Calculated properties

## Li$_4$Ca$_2$MgSi$_2$N$_6$ (space group C2/m), point defect H$_{i}$
HSE results
charge-state transition level (+1/-1) referenced to the VBM: 2.98 eV
charge-state transition level (+1/-1) under the CBM: 1.61 eV

## Ba$_2$Y$_{0.25}$Tm$_{0.75}$RuO$_6$ (space group Fm$\bar{3}$m), chemically disordered alloy
r²SCAN results
ΔH$_{mix}$: 0.2 meV/atom
regular solution parameter Ω: 0.010 eV per shared site
net spin magnetization excluding the 4f contribution: 0.00 μ_B/atom
density: 7.20 g cm⁻³
relative excess volume V^E/V$_{Vegard}$: -0.1 %

## CsNiCl3-type CsCdBr$_3$, point defect Li$_{Cd}$
r²SCAN+rVV10 with HSE06 band edges results
remark: further charges may be stable
luminescence band width at 300 K for capture of an electron by the defect with charge 0: 0.65 eV

## Y$_3$InO$_6$ (space group R$\bar{3}$), point defect V$_{Y}$
r²SCAN with HSE06 band edges results
unpaired-spin count for q = +2: 1
unpaired-spin count for q = +1: 0.00
unpaired-spin count for q = 0: 1
unpaired-spin count for q = -1: 0.00
unpaired-spin count for q = -2: 1
unpaired-spin count for q = -3: 0.00

## WSb$_2$O$_6$ (space group P$\bar{1}$), point defect Te$_{Sb}$, site multiplicity 2, Wyckoff letter i, coordinates 0.13, 0.57, 0.67
r²SCAN with HSE06 band edges results
charge-state transition level (+1/0) referenced to the VBM: 2.43 eV
charge-state transition level (+1/0) under the CBM: 0.01 eV

## tetragonal SrTiO$_3$, interstitial Cl diffusion, q=+1
r²SCAN results
migration barrier for 3D diffusion: 1.47 eV

## alpha-Al2O3 (space group R-3c), interstitial N, in the growth that favours it most
r²SCAN with HSE06 band edges results
remark: further charges may be stable
formation energy ΔE$_f$ with the Fermi level at the center of the bandgap: 8.15 eV

## dolomite-type MgSn(BO$_3$)$_2$, point defect F$_{O}$
r²SCAN with HSE06 band edges results
ZPL (h⁺ capture at q = 0): 4.61 eV
lattice relaxation energy for hole capture by the 0 charge state: 1.57 eV
mean phonon energy ħω for hole capture at q = 0: 73 meV
lower limit of the Huang-Rhys parameter for hole capture at q = 0: 21.5
ΔE$_b$ (classical, nonradiative hole capture, q = 0): 1.46 eV
free-to-bound emission peak (radiative hole capture, initial q = 0): 3.03 eV